LDA run on (1 1 0) Zr2NbAu surface [No. 123], 9.7 Å film (remark: doubtful: it includes the strain energy of another functional's geometry) finished: E_surf = 1.91 J/m^2
r²SCAN-L run on Nb3Mo3Al2C4 [No. 156], Al(i) (q = 0) defect, 48-atom cell (remark: doubtful: the cells may differ in a second way, such as a distortion that only some of them made, so their differences needn't come from the stated change) finished: D(E) averaged from about 0.4 eV below to about 0.4 eV above E_F = 0.539 states/eV per atom
r2SCAN run on CoNi3Ge4 [No. 6], V(Co) (q = 0) defect, 32-atom cell finished: mean outward displacement of first-shell atoms from the defect site = -0.024 angstrom, greatest distance moved by any host atom = 0.130 angstrom
r2SCAN run on B5PAs2Sb2 [No. 44], O(i) (q = 0) defect, 50-atom cell, from the pure elements finished: E_f = -1.74 eV
PBEsol run on SrCaZr2O6 [No. 31] finished: V/N = 13.2 Å3/atom
PBEsol run on (11-20) K6AsBi surface [No. 187], 11.9 Å film finished: E_vac − E_CBM = 2.45 eV
HSE06 run on MgLaSn [No. 129], Mg(Sn) (q = 0) defect, 24-atom cell finished: D(E) averaged from about 0.4 eV below to about 0.4 eV above E_F = 0.638 states/eV per atom
r2SCAN run on GaAl5N4P2 [P3m1], neutral P-on-N antisite (site 2 of 4), 36-atom cell finished: mean outward displacement of first-shell atoms from the defect site = 0.318 angstrom, greatest distance moved by any host atom = 0.340 angstrom
PBEsol run on Ag6SiSO8 [I41/amd], Ta substituting for Ag (5-fold site), 1 in 12 finished: energy of substitution = -2.31 eV
r2SCAN run on (10-11) SrAl2Ge2O8 surface [No. 147], 11.9 Å film finished: ionization potential = 6.18 eV
r2SCAN run on Rh12Sn12SbS11 [P1] finished: a-axis lattice constant = 8.842 angstrom, b-axis lattice constant = 8.881 angstrom, c lattice constant = 9.404 angstrom
PBEsol run on (0 1 0) CsNa2F3 surface [No. 71], 6.9 Å film finished: ionization potential = 5.83 eV
r2SCAN run on Hf3Nb6Al5Hg [Cmmm], close pair finished: D(E) averaged from about 0.4 eV below to about 0.4 eV above E_F = 0.708 states/eV per atom, defect–defect interaction energy (negative if attractive) = -0.035 eV
r2SCAN run on (1 0 1) HfTa4Nb5 surface [No. 123], 12.9 Å film finished: D(E) averaged from about 0.2 eV below to about 0.2 eV above E_F = 1.131 states/eV per atom
r2SCAN run on BaSi6 [Cmcm], Ga substituting for Si (site 2 of 3), 1 in 36 finished: a-axis lattice constant = 4.456 angstrom, b-axis lattice constant = 10.46 angstrom, c lattice constant = 12.10 angstrom, mean distance between the dopant and its 4 nearest neighbours = 2.462 angstrom, change in average atomic volume = 0.504 %
PBEsol run on Ti2Nb2In [No. 12] finished: D(E) averaged from about 0.2 eV below to about 0.2 eV above E_F = 1.083 states/eV per atom, modulus of rigidity (Hill average) = 46.40 GPa, VRH-averaged elastic modulus E = 124.3 GPa, Poisson's ratio (Voigt–Reuss–Hill average) = 0.340, speed of sound (longitudinal, polycrystalline) = 5.086 km/s, transverse wave speed c_T in a polycrystalline solid = 2.505 km/s
r²SCAN+SOC run on (1 0 0) LaTi2Ga4 surface [No. 139], 13.7 Å film finished: vacuum work function = 4.36 eV
rVV10 run on HfTiZn2 [P4/mmm], neutral Ti-on-Hf antisite, 32-atom cell finished: calculated energy gap between occupied and unoccupied states = 0.000 eV
LDA run on ferroelectric orthorhombic ZrO2, Pt(Zr) defect, 1 in 16 (remark: doubtful: it includes the strain energy of another functional's geometry) finished: energy of substitution = 9.98 eV
r2SCAN run on TiMo2Si2C5 [No. 160], In(Ti) defect, 1 in 4 finished: D(E) averaged from about 0.4 eV below to about 0.4 eV above E_F = 0.351 states/eV per atom
PBEsol run on (0 0 1) β-FeB surface, 5.9 Å film finished: E_surf = 3.23 J/m^2
r²SCAN+D3(BJ)-ATM run on stannite-type Cu2ZnGeSe4, P(Zn) defect, 1 in 4 finished: calculated energy gap between occupied and unoccupied states = 0.000 eV
PBEsol run on LiBaOH [No. 129], V(Ba) (q = 0) defect, 32-atom cell, from the pure elements finished: E_f = 6.80 eV
HSE06 run on Pb3Se2Te [No. 10] finished: calculated band gap = 0.61 eV
r2SCAN run on (1 1 0) Ti4MnRh3 surface [No. 123], 6.3 Å film finished: D(E) averaged from about 0.2 eV below to about 0.2 eV above E_F = 0.876 states/eV per atom
HSE06 run on NbMo2Se4Te2, Cr(Mo) defect (next to 6 Se) in a sheet, 1 in 6 (remark: doubtful: the cells may differ in a second way, such as a distortion that only some of them made, so their differences needn't come from the stated change) finished: D(E) averaged from about 0.4 eV below to about 0.4 eV above E_F = 0.264 states/eV per atom
PET-OMat-S (machine-learned potential) run on V2Fe [P-3m1] finished: elastic stiffness coefficient c44 = 106.4 GPa, Poisson's ratio (Voigt–Reuss–Hill average) = 0.311, speed of sound (longitudinal, polycrystalline) = 6.587 km/s, transverse wave speed c_T in a polycrystalline solid = 3.453 km/s, Θ_D (elastic) = 500.0 K
r²SCAN+rVV10 run on Ti2NbMo3 [C2], Hf substituting for Mo (next to 6 Mo, 4 Nb and 4 Ti), 1 in 12 finished: D(E) averaged from about 0.4 eV below to about 0.4 eV above E_F = 0.974 states/eV per atom
HSE06 run on (1 0 0) La5Ir2Zn5 surface [No. 12], 5.7 Å film finished: calculated band gap = 0.00 eV
r2SCAN run on Ca2Mg5As3N2 [No. 139] finished: a-axis lattice constant = 4.221 angstrom, c lattice constant = 23.57 angstrom
r2SCAN run on ZnTa2O6 [C2/m] finished: E_form = -2.74 eV/atom
HSE12 run on (11-20) SrZnBiH surface [No. 156], 6.7 Å film finished: calculated band gap = 2.05 eV